## monoclinic Mg2Ge2As3P (space group C2, monoclinic)
r2SCAN results
average Mg-site bond length (4 nearest neighbors): 2.593 Å

## monoclinic TiSn3S6Se2 (space group C2, monoclinic)
SevenNet-l3i5 (machine-learned potential) results
enthalpy of formation: -0.6 eV/atom